DFT results

compound; symmetry; case; theory; remark; surface formation energy [J/m2]
Fe3Pt2Ni; P4/mmm; (110) surface, 7.5 Å film; DFT-LDA; doubtful: it includes the strain energy of another functional's geometry; 2.98